Computed values

barium zirconium borate (BaZr(BO₃)₂) (space group R3̄, No. 148), B vacancy | hybrid DFT (HSE06) (remark: further charges may be stable) | (2+/+) thermodynamic transition level above the valence band edge: 1.07 eV | (2+/+) thermodynamic transition level below the conduction band edge: 4.98 eV | (+/-) thermodynamic transition level above the valence band edge: 2.19 eV | (+/-) thermodynamic transition level below the conduction band edge: 3.86 eV | (-/3-) thermodynamic transition level above the valence band edge: 2.63 eV | (-/3-) thermodynamic transition level below the conduction band edge: 3.43 eV
silicon dicarbodiimide (Si(CN₂)₂) (space group Pn3̄m, No. 224), N vacancy | r2SCAN with HSE06 band edges (remark: The perfect crystal gains by a distortion that a defect or a carrier set off in another calculation, so it is probably unstable at 0 K, and these numbers are for the undistorted form; From another starting structure this defect rearranged the whole cell, so a lower form exists, its energies are upper limits, and its levels may be wrong) | zero-phonon line (ZPL) for hole capture at q = 0: 2.90 eV | Franck-Condon shift dFC for capture of a hole by a center of charge 0: 1.41 eV | mean energy of the phonons coupled to hole capture by a centre of charge 0: 128 meV | lower bound on the electron–phonon coupling strength (Huang–Rhys S) for hole capture at defect charge 0: 11.0 | classical hole capture barrier (q = 0): 0.39 eV | free-to-bound emission peak (radiative hole capture, initial q = 0): 1.49 eV
In2O3, N migration by the vacancy mechanism, bixbyite, on O's site, paired with a vacancy of O, charge +1 | hybrid DFT (HSE06) (remark: this method missed its lab check) | Em (3D): 1.61 eV
fluorite calcium fluoride, complex of a substitutional O impurity at the F site and interstitial F | PBE0 | binding energy of the complex for O_{F} (q = 0) + Fᵢ (q = -1) ⇌ (O_{F}–Fᵢ) (q = -1) (energy released on pairing): 0.19 eV
Sr₂CuMnO₃S(001) surface (space group P4/nmm, No. 129), terminated by O over Sr | DFT (r2SCAN) | displacement of surface oxygen atoms away from the middle of the slab: -0.03 angstrom
MgCuP (space group Pnma, No. 62), substitutional Pm impurity at the Cu site, in the growth that favours it most | r2SCAN with HSE06 band edges (remark: further charges may be stable) | formation energy with the Fermi level at midgap: 5.04 eV
BaSn₂O₃(110) surface (space group C2/c, No. 15), terminated by O over 2 Sn, O and Ba₂O₂ | DFT (r2SCAN) | γ_surf: 0.5 J m-2
hexagonal lanthanum oxide (space group P3̄m1, No. 164), complex of a substitutional Ge impurity at the La site and an O vacancy | hybrid DFT (HSE06) (remark: shallow levels aren't counted) | maximum stable charge: 3 e | lowest charge at which the defect is stable: -3 e